Calculations on Ca₂MgTe₃ (P-3m1, #164) with r²SCAN yield an elastic Debye temperature of 258.1 K.
Calculations on GeSi3C3Sn (Cm) with SevenNet-0 (machine-learned potential) yield an elastic Debye temperature of 499.8 K.
Calculations on ordered Rb₀.₅K₀.₅LiSe (P4mm, #99) with DFT-LDA yield an elastic Debye temperature of 247.6 K.
With HSE, we obtain for BaPtAs₂ (P2/m, #10) an elastic Debye temperature of 225.7 K.
Calculations on CsLu₂F₇ (Cmmm, #65) with GGA-PBEsol yield an elastic Debye temperature of 304.7 K.
With GGA-PBEsol, we obtain for Hf2PdCu (P4/mmm) an elastic Debye temperature of 225.9 K.
Calculations on ordered Ge₀.₁₂₅Si₀.₈₇₅ (R3, #146) with GGA-PBEsol yield an elastic Debye temperature of 551.5 K.
Calculations on Hf₂W (C2/m, #12) with GGA-PBEsol yield an elastic Debye temperature of 244.4 K.
With GGA-PBEsol, we obtain for Ba₂SrMn₂O₈ (R-3m, #166) an elastic Debye temperature of 341.2 K.
With GGA-PBEsol, we obtain for PbCu₂O₃ (Cmmm, #65) an elastic Debye temperature of 310.1 K.
In experiments on GeO2 (tetragonal, P42/mnm), the Debye temperature is 870 K. Calculations on GeO₂ (germanium dioxide) (Ama2, #40) with GGA-PBEsol yield an elastic Debye temperature of 302.7 K.
Calculations on WInO₄ (Cmmm, #65) with vdW-DF-cx yield an elastic Debye temperature of 424.0 K.
Calculations on La₂CuAuZn₄Sn₂ (Amm2, #38) with PET-OMAD-S (machine-learned potential) yield an elastic Debye temperature of 222.6 K.
With HSE, we obtain for V5Zn (Cmmm) an elastic Debye temperature of 417.6 K.
Calculations on AuPt2Sn (P4/mmm) with HSE yield an elastic Debye temperature of 176.0 K.
Calculations on Ta2W2CN3 (Pmm2) with GGA-PBEsol yield an elastic Debye temperature of 578.0 K.
With HSE, we obtain for AgZnPO4 (I-4) an elastic Debye temperature of 305.4 K.
Calculations on HfTa3C4 (Cmmm) with HSE yield an elastic Debye temperature of 603.0 K.
Calculations on Ba2ZnO2ClBr (I4mm) with GGA-PBEsol yield an elastic Debye temperature of 252.2 K.
With PBE0-1/3, we obtain for Ga₂AlAsS₃ (Cm, #8) an elastic Debye temperature of 331.3 K.
Calculations on ZrTi₂Ru (P4mm, #99) with HSE yield an elastic Debye temperature of 417.5 K.
Calculations on Al2BNP2 (Cm) with PET-MAD-S 1.6 (machine-learned potential) yield an elastic Debye temperature of 757.8 K.
Calculations on NaTaO₂ (P6₃/mmc, #194) with DFT-LDA yield an elastic Debye temperature of 545.6 K.
Calculations on Ca4TeO3 (Pm-3m) with PET-MAD-S 1.6 (machine-learned potential) yield an elastic Debye temperature of 455.5 K.
Calculations on ordered HgS₀.₅Se₀.₅ (P3m1, #156) with Stillinger-Weber (force field) yield an elastic Debye temperature of 182.8 K.
Calculations on TiCu₅ (Cmmm, #65) with GGA-PBEsol yield an elastic Debye temperature of 365.0 K.
Calculations on Cs₂BaZn₂Se₃S (Cm, #8) with GGA-PBEsol yield an elastic Debye temperature of 167.7 K.
With GGA-PBEsol, we obtain for Sr2Li2MgO2Se2 (I4/mmm) an elastic Debye temperature of 419.6 K.
With GGA-PBEsol, we obtain for ordered Mg₀.₂₅Zn₀.₇₅Se (P3m1, #156) an elastic Debye temperature of 258.1 K.
With optB88-vdW, we obtain for CsCaP (P4/nmm) an elastic Debye temperature of 207.2 K.
Calculations on Na₂PbSnCl₆ (R3, #146) with GGA-PBEsol yield an elastic Debye temperature of 145.0 K.
With GGA-PBEsol, we obtain for LiZn₂AlO₄ (I-42m, #121) an elastic Debye temperature of 494.6 K.